Sr2Ca3V3O13 in P1 by derived from HSE06, and from the study of self-trapping (r2SCAN+rVV10, with the carrier's self-interaction removed) => theoretical E_g − STH level depth 1.50 eV
LaLiO3 in P2_1/c, #14 by derived from HSE06, and from the study of self-trapping (r2SCAN, with the carrier's self-interaction removed) => theoretical E_g − STH level depth 2.48 eV
BrCs6F35NbTa5 in P1, #1 by derived from HSE06, and from the study of self-trapping (r2SCAN+rVV10, with the carrier's self-interaction removed) => theoretical E_g − STH level depth 1.72 eV
Cs2HgCl4 in Pnma by derived from HSE06, and from the study of self-trapping (r2SCAN+rVV10, with the carrier's self-interaction removed) => theoretical E_g − STH level depth 1.08 eV